{"compound": "LaLuAl2O6", "space_group": "P4/mmm, #123", "system": "at 3 GPa", "method": "r²SCAN", "mean electron effective mass [electron masses]": 0.51}
{"compound": "CuCNS", "space_group": "P63mc", "system": "-1.6% uniaxial strain along [1-100]", "method": "PBEsol", "mean electron effective mass [electron masses]": 0.76}
{"compound": "NaInSnTe4", "space_group": "I-4, #82", "method": "PBEsol", "mean electron effective mass [electron masses]": 0.35}
{"compound": "Hf2Sn3S4Se6", "space_group": "P3m1, #156", "system": "+1.5% biaxial strain in the (0001) plane, other dimensions held", "method": "r2SCAN+D3(BJ)", "mean electron effective mass [electron masses]": 0.56}
{"compound": "MgLa2SiO6", "space_group": "R-3, #148", "system": "-3.6% biaxial strain in the (0001) plane, other dimensions held", "method": "PBEsol", "mean electron effective mass [electron masses]": 0.59}
{"compound": "CaSn2Te3", "space_group": "P-3m1, #164", "method": "GLLB-SC", "mean electron effective mass [electron masses]": 0.20}
{"compound": "MgVPO6", "space_group": "Cm", "method": "r²SCAN", "remark": "doubtful", "mean electron effective mass [electron masses]": 2.65}
{"compound": "C2N2S2Se", "space_group": "Pnma", "system": "at 1.5 GPa", "method": "N12", "mean electron effective mass [electron masses]": 0.75}
{"compound": "TlAg2AuS2", "space_group": "C2/c", "method": "LDA", "mean electron effective mass [electron masses]": 0.35}
{"compound": "Cs2NiF6", "space_group": "Fm-3m, #225", "method": "LDA", "mean electron effective mass [electron masses]": 3.41}
{"compound": "C8H4As2", "space_group": "P2_1/c, #14", "method": "r2SCAN+D3(BJ)", "mean electron effective mass [electron masses]": 1.33}
{"compound": "CaCO3", "space_group": "Pmmn, #59", "system": "on the lattice of SrCO3", "method": "PBEsol", "remark": "doubtful", "mean electron effective mass [electron masses]": 1.97}
{"compound": "Y4N2STeSe", "space_group": "P-1, #2", "system": "P-1 order with 80% unlike pairs", "method": "r²SCAN", "mean electron effective mass [electron masses]": 0.70}
{"compound": "SrTa4O11", "space_group": "P6_322, #182", "system": "+2% uniaxial strain along [1-100], other dimensions held", "method": "PBEsol", "mean electron effective mass [electron masses]": 2.03}
{"compound": "CaMgPH", "space_group": "R-3m", "system": "+2% biaxial strain in the (0001) plane, other dimensions held", "method": "PBEsol", "mean electron effective mass [electron masses]": 0.48}
{"compound": "moissanite-6H (SiC)", "method": "GFN1-xTB (tight binding)", "mean electron effective mass [electron masses]": 0.61, "observed": "electron mass = 0.69 m_e (6H)"}